Simulation summary

1. HfO2:In (Pca2₁, 6.25% cation-site substitution, 1.56% of O sites vacant for charge balance), Hf30In2O63 SQS supercell, one configuration, matched to the polar phase's (111) plane at -2% biaxial strain, own lowest-energy orientation: r2SCAN+rVV10 mean Bader charge of In 2.01 e, mean Bader charge of Hf 2.72 e, mean Bader charge of O -1.36 e